{"compound": "monoclinic MgAgF4", "space_group": "P2_1/c, No. 14", "method": "TASK", "density of states within about 0.4 eV of the Fermi level [states/eV per atom]": 0.296}
{"compound": "TiCr2", "space_group": "Fd-3m", "system": "Sb substituting for Ti, 1 in 8", "method": "r²SCAN+SOC", "density of states within about 0.4 eV of the Fermi level [states/eV per atom]": 0.602}
{"compound": "hexagonal W2MoCrN4", "space_group": "P-6m2, No. 187", "system": "neutral N vacancy (next to 3 Cr and 3 W), 32-atom simulation cell", "method": "DFT-r2SCAN", "density of states within about 0.4 eV of the Fermi level [states/eV per atom]": 0.432}
{"compound": "L12 MnPd3", "space_group": "Pm-3m", "method": "DFT-PBEsol", "density of states within about 0.4 eV of the Fermi level [states/eV per atom]": 1.083, "spin polarisation near the Fermi level [%]": 18.44, "largest spin moment on one atom [μB]": 3.926, "lab value": "MnPd3 (long-period Cu3Au-type superlattice, I4/mmm): ordered moment 4.1 μB (powder, for Mn, neutron diffraction)"}